P2WO8 (P-3m1), sheet, 1-layer; TASK; CBM depth below vacuum 8.0 eV
NiPd3Au3In2 (Cm); MACE-MPA-0 (machine-learned potential); average volume per atom 17 Å³ per atom
V2TiO5 (Cmcm), (010) slab, slab thickness = 9.6 Å; HSE12; highest spin moment of any atom 1.633 Bohr magnetons
SrCaSb (I4/mmm), (100) slab, slab thickness = 9.7 Å; HSE06 hybrid DFT; calculated direct gap Eg,dir 0.420 eV
Mo2VSnS8 (P3m1), neutral Mo monovacancy (site 2 of 2), 36-atom supercell; r2SCAN meta-GGA; density of electronic states g(E) within roughly 0.4 eV on either side of the Fermi level 0.162 states/eV per atom; electron spin polarization in an energy window around EF -4.29 %; cell spin magnetic moment 3.052 Bohr magnetons; highest spin moment of any atom 1.063 Bohr magnetons
Mg3Ru2Ga3 (P-62m), Co at the Ru position, 1 out of 6; mBEEF (remark: doubtful: it includes the strain energy of another functional's geometry); substitutional energy 0.6 eV
Cu8O7 (I-4m2); HSE06 hybrid DFT; density of electronic states g(E) within roughly 0.4 eV on either side of the Fermi level 0.104 states/eV per atom; electron spin polarization in an energy window around EF -97.99 %; highest spin moment of any atom 0.718 Bohr magnetons
Sr2PtIn6 (P-3m1), (0001) slab, slab thickness = 12.6 Å; r2SCAN+SOC (remark: doubtful); density of electronic states g(E) within roughly 0.2 eV on either side of the Fermi level 0.667 states/eV per atom